Calculated properties

crystal  symmetry  system  method  result
cubic Co3Fe5  Im-3m, cubic  -  DFT-PBEsol  lattice constant a 5.603 Å
dhcp Al  -  -  DFT-PBE  lattice constant a 2.853 Å; lattice constant c 9.412 Å
monoclinic Ta3CN2  Cm, monoclinic  -  DFT-PBEsol  lattice constant a 7.676 Å; lattice constant b 2.957 Å; lattice constant c 5.863 Å
rhombohedral In2Sc3N5  R-3m, rhombohedral  S at the N position (next to 3 In and 3 Sc), 6.67% S-doped  DFT-PBEsol  lattice constant a 3.248 Å; lattice constant c 39.68 Å; mean distance from the doped site to its 6 nearest neighbours 2.492 Å; change in volume per atom 3.450 %
orthorhombic Ga5In2P7  Imm2, orthorhombic  -  DFT (r2SCAN)  lattice constant a 3.940 Å; lattice constant b 27.73 Å; lattice constant c 5.566 Å
hexagonal HfC  P63mc, hexagonal  -  DFT-PBEsol  lattice constant a 3.773 Å; lattice constant c 9.221 Å
triclinic Pt5S4Se6  P1, triclinic  -  PBE+D3(BJ)  lattice constant a 3.690 Å; lattice constant b 7.971 Å; lattice constant c 10.28 Å
monoclinic SnCu2S3  -  Hg at the Cu position (site 2 of 2), 25% Hg-doped  DFT-PBE  lattice constant a 6.877 Å; lattice constant b 11.92 Å; lattice constant c 6.987 Å; mean distance from the doped site to its 4 nearest neighbours 2.616 Å; change in volume per atom 9.207 %